Relaxed structures from a DFT study of Ag on Al's site in Al2O3 (R-3c)

They can include metastable forms, forms that only their symmetry keeps from distorting, and reference structures, such as a clean host or a free molecule. Many lattices were held, and may come from another functional. Learned potentials proposed many of the starting structures, and made any amorphous part.

A supercell with the defect (1 Ag, 75 Al and 114 O atoms, charge -1, net moment 1 μB), relaxed in HSE06:
190
Lattice="4.7596 10.9917 -4.3321 7.1393 -9.6178 -4.3321 -11.8989 -1.374 -4.3321" pbc="T T T"
Al -0.002 0 -11.087
Al -0.005 -2.746 -10.594
Al -2.376 1.364 -10.587
Al 2.383 1.37 -10.594
O -3.113 -5.39 -9.754
O -0.912 -4.155 -9.799
O -3.101 -2.863 -9.767
O 1.647 -2.857 -9.75
O -0.714 -1.249 -9.79
O -3.315 -0.008 -9.771
O 1.472 -0.001 -9.756
O 6.22 0.003 -9.753
O -0.696 1.293 -9.81
O -3.109 2.852 -9.751
O 4.032 -1.257 -9.747
O 4.034 1.263 -9.748
O 1.657 2.844 -9.747
O -0.93 4.118 -9.75
O -3.129 5.366 -9.743
Al -4.761 -5.499 -8.902
Al 0.001 -5.494 -8.912
Al -2.352 -1.366 -8.86
Al 2.382 -1.374 -8.902
Al 7.138 -1.373 -8.905
Al -4.762 2.748 -8.901
Al -0.003 2.748 -8.913
Al 4.759 2.748 -8.903
Al -2.415 6.853 -8.904
Al 0.017 0.017 -8.457
Al -4.761 -8.247 -8.424
Al -2.378 -4.133 -8.449
Al 2.38 -4.118 -8.422
Al -4.762 0.005 -8.436
Al 4.762 0.002 -8.423
Al 9.517 0 -8.435
Al -2.384 4.118 -8.421
Al 2.374 4.101 -8.425
Al -4.764 8.25 -8.424
O -1.63 0.025 -7.757
O -1.543 -2.702 -7.735
O -3.829 -9.622 -7.597
O -6.415 -8.356 -7.593
O -1.652 -8.357 -7.582
O -4.034 -6.771 -7.582
O 0.724 -6.755 -7.578
O -6.224 -5.511 -7.592
O -1.461 -5.507 -7.588
O 3.303 -5.48 -7.567
O -4.038 -4.256 -7.596
O 0.739 -4.244 -7.583
O 5.494 -4.227 -7.579
O -6.418 -2.641 -7.58
O 3.117 -2.632 -7.586
O 7.87 -2.636 -7.585
O -3.906 -1.411 -7.648
O 0.938 -1.365 -7.589
O 5.684 -1.372 -7.584
O 10.443 -1.375 -7.6
O -6.413 -0.106 -7.582
O 3.118 -0.109 -7.579
O 7.866 -0.113 -7.594
O -4.042 1.501 -7.592
O 0.745 1.492 -7.591
O 5.49 1.487 -7.584
O 10.246 1.487 -7.6
O 3.306 2.743 -7.58
O 8.06 2.747 -7.587
O -6.223 2.754 -7.581
O -1.451 2.764 -7.585
O -4.04 4.019 -7.59
O 0.729 4.004 -7.577
O 5.485 4.011 -7.577
O -6.409 5.61 -7.593
O -1.666 5.6 -7.566
O 3.106 5.593 -7.581
O -3.846 6.873 -7.582
O -6.409 8.134 -7.596
O -1.66 8.127 -7.573
O -4.025 9.73 -7.58
O 0.905 6.835 -7.52
Al -0.001 -2.746 -6.76
Al -2.375 1.366 -6.758
Al -7.142 -6.878 -6.738
Al -2.386 -6.874 -6.737
Al 2.371 -6.852 -6.725
Al -4.762 -2.775 -6.726
Al 4.764 -2.742 -6.736
Al 9.524 -2.744 -6.747
Al -7.136 1.379 -6.735
Al 2.384 1.371 -6.737
Al 7.145 1.37 -6.741
Al -4.765 5.498 -6.738
Al -0.012 5.478 -6.722
Al 4.754 5.492 -6.736
Al -2.377 9.62 -6.737
Al 2.383 -9.604 -6.256
Al -4.77 -5.497 -6.251
Al -0.007 -5.491 -6.263
Al 4.762 -5.495 -6.256
Al -7.131 -1.375 -6.257
Al 2.379 -1.38 -6.254
Al 7.15 -1.371 -6.254
Al -9.521 2.749 -6.26
Al -0.001 2.743 -6.265
Al 4.763 2.747 -6.257
Al -2.38 6.875 -6.256
Al 2.363 6.866 -6.253
Al 7.133 6.865 -6.258
Al -4.745 2.752 -6.249
Ag -2.389 -1.382 -6.091
O 4.032 -9.729 -5.422
O 1.644 -8.13 -5.401
O 6.411 -8.134 -5.422
O -0.92 -6.873 -5.415
O 3.837 -6.861 -5.406
O -3.115 -5.659 -5.408
O 1.646 -5.612 -5.41
O 6.414 -5.61 -5.417
O -5.587 -4.061 -5.428
O -0.736 -4.01 -5.422
O 4.043 -4.013 -5.412
O -3.477 -3.025 -5.355
O 1.504 -2.781 -5.422
O -8.072 -2.743 -5.41
O 6.219 -2.747 -5.418
O -10.246 -1.481 -5.409
O -5.489 -1.489 -5.413
O -0.514 -1.498 -5.355
O 4.033 -1.487 -5.415
O -7.87 0.111 -5.415
O 1.677 0.123 -5.408
O 6.396 0.114 -5.434
O -3.222 0.38 -5.361
O -10.44 1.373 -5.418
O -5.71 1.396 -5.407
O -0.916 1.377 -5.424
O 3.846 1.378 -5.412
O -7.879 2.638 -5.414
O 1.654 2.637 -5.415
O 6.407 2.641 -5.418
O -3.099 2.737 -5.423
O -5.487 4.239 -5.417
O -0.718 4.237 -5.408
O 4.029 4.231 -5.417
O -3.308 5.521 -5.409
O 1.461 5.489 -5.398
O 6.21 5.492 -5.418
O -0.737 6.757 -5.401
O 4.025 6.757 -5.423
O 1.648 8.359 -5.419
O 6.412 8.35 -5.413
O 3.835 9.615 -5.425
Al 4.758 -8.242 -4.574
Al -2.385 -4.175 -4.56
Al 2.395 -4.133 -4.574
Al -9.518 0.002 -4.575
Al -4.788 0.017 -4.562
Al 0.025 0.032 -4.555
Al 4.764 -0.004 -4.572
Al 2.381 4.119 -4.571
Al -2.375 4.158 -4.572
Al 4.759 8.243 -4.579
Al 2.376 -6.876 -4.087
Al -4.775 -2.797 -4.079
Al 4.762 -2.752 -4.088
Al 0.027 -2.749 -4.082
Al -7.147 1.384 -4.092
Al -2.409 1.42 -4.089
Al 2.396 1.376 -4.092
Al 0.009 5.497 -4.086
Al 4.758 5.496 -4.091
O -1.657 -2.865 -3.264
O -4.03 -1.263 -3.269
O -1.459 0.008 -3.266
O 3.105 5.38 -3.259
O 3.105 -5.389 -3.249
O 0.924 -4.129 -3.245
O 3.114 -2.866 -3.241
O 0.751 -1.26 -3.211
O -6.224 0.006 -3.248
O 3.308 0.001 -3.246
O -4.049 1.29 -3.198
O 0.739 1.269 -3.248
O -1.648 2.873 -3.242
O 3.111 2.86 -3.248
O 0.923 4.118 -3.245
Al -2.382 -1.372 -2.428
Al 2.392 -1.375 -2.397
Al 0.001 2.748 -2.403
Al 0.005 -0.007 -1.924
